Computed values

crystal  symmetry  theory  volume [Å³ per atom]
AgCuAl  #156  DFT (PBEsol)  15